- CuInW2O8 (C2/c): r²SCAN calculated smallest direct gap 0.832 eV
- ordered InP0.5As0.5 (P3m1): GGA-PBEsol volume 26.8 Å³ per atom
- Y3Al2BN6 (P3m1): r²SCAN density 4.224 g/cm³, mean distance to the nearest neighbour 1.917 Å, lattice constant a 3.404 Å, lattice constant c 16.28 Å, mean distance from the Y site to its 4 nearest neighbours 2.189 Å
- Ga7Sb2As5 (R3m): GGA-PBE formation energy -0.27 eV per atom
- ordered Ba0.5Sr0.5H2 (P4/mmm): GGA-PBEsol formation energy -0.50 eV per atom
- nickel stannate (R-3): GGA-PBE volume 11.5 Å³ per atom
- chromium(III) chloride, freestanding sheet: LDA electron affinity 4.79 eV
- ferroelectric lithium niobate (R3c), +2.4% uniaxial strain along [11-20]: GLLB-SC calculated band gap 5.91 eV [measured: unstrained LiNbO3 (ferroelectric, R3c): optical gap = 3.78 eV (direct, optical absorption)]
- Mn2Fe2PdNi11 (Amm2): SevenNet-l3i5 (machine-learned potential) shear modulus (Hill average) 68.68 GPa, Young's modulus (Hill average) 181.0 GPa
- Ga2NP (P3m1), +2.4% uniaxial strain along [0001], other dimensions held: r²SCAN mean distance to the nearest neighbour 2.085 Å, shortest distance from N to its first shell of neighbours 1.982 Å, longest distance from N to its first shell of neighbours 2.111 Å
- ordered In0.5Al0.5O (P4/mmm): vdW-DF-cx density of states within about 0.2 eV of the Fermi level 0.225 states/eV per atom, mean Fermi velocity 3.557 10⁵ m/s
- RbTlBi2O4 (C2), +2% uniaxial strain along [100], other dimensions held: GGA-PBE energy relative to the unstrained cell 0.821 meV/atom, uniaxial stress, positive in tension 0.660 GPa
- zinc-blende SiGe (F-43m), +1.5% biaxial strain in the (001) plane: GFN1-xTB (tight binding) (remark: doubtful: the gap is so narrow that the bands may be inverted) mean electron effective mass 0.33 electron masses
- NaNbS2 (P63/mmc), -2.25% biaxial strain in the (0001) plane: rVV10 energy relative to the unstrained cell 11.29 meV/atom, mean in-plane stress, positive in tension -4.505 GPa
- In2AlAs2Sb (I-4m2): PET-MAD-S 1.6 (machine-learned potential) formation energy -0.36 eV per atom
- V4CN3 (Pm-3m): LAK density of states within about 0.2 eV of the Fermi level 0.728 states/eV per atom
- WMoS3Se (P3m1), +2.4% biaxial strain in the (0001) plane, other dimensions held: r2SCAN+D3(BJ) mean electron effective mass 0.40 electron masses
- ordered W0.25Mo0.75S2 (P-6m2), -1.5% uniaxial strain along [11-20]: PBE+D3(BJ) mean transverse strain 0.264 %
- WTiO4 (Cmmm), +2% biaxial strain in the (010) plane, other dimensions held: GGA-PBE density of states at the Fermi level 0.696 states/eV per atom, mean in-plane stress, positive in tension 11.44 GPa
- SnGeSi4 (Imm2): PET-MAD-S 1.6 (machine-learned potential) volume 22.8 Å³ per atom
- YSc2InN4 (P2/m), +1% uniaxial strain along [001], other dimensions held: GGA-PBE mean distance to the nearest neighbour 2.307 Å, shortest distance from In to its first shell of neighbours 2.377 Å, longest distance from In to its first shell of neighbours 2.445 Å
- zinc germanium nitride (P-6m2): r²SCAN (remark: doubtful) density of states within about 0.2 eV of the Fermi level 0.316 states/eV per atom
- Zn6S3Se2Te (P3m1): HSE03 calculated band gap 1.00 eV
- Ca2BiBr (P-6m2): GGA-PBE formation energy -1.23 eV per atom
- Ag4CuInSn2 (Pm), -1% biaxial strain in the (010) plane: r²SCAN longest distance from Cu to its first shell of neighbours 3.418 Å, strain normal to the (010) plane 1.113 %
- Pb5SSe2Te2 (R3m), -1.2% biaxial strain in the (0001) plane: GGA-PBEsol calculated smallest direct gap 0.343 eV
- Ba2SrTi3O9 (P4mm), +1% biaxial strain in the (100) plane: GGA-PBE hole mass (harmonic mean over directions) 1.311 m_e, energy relative to the unstrained cell 1.309 meV/atom, mean in-plane stress, positive in tension 1.801 GPa
- ordered Ge0.25Si0.75 (Imm2), +0.5% biaxial strain in the (010) plane: PBE0@PBE calculated band gap 1.48 eV
- BaHg2P2 (I4/mmm): PW91 volume 24.3 Å³ per atom
- B4NP3 (R3m): GFN1-xTB (tight binding) bulk modulus 192 GPa
- Zr2Cr3Ru (P63/mmc): GGA-PBE lattice constant a 4.994 Å, lattice constant c 8.590 Å
- zinc-blende aluminum phosphide (F-43m), +1.2% biaxial strain in the (110) plane: LDA (remark: without LO-TO splitting) highest zone-center phonon frequency 433 cm⁻¹ [measured: unstrained AlP (F-43m): zone-centre TO phonon = 54.6 meV, or 440 cm⁻¹ (300 K)]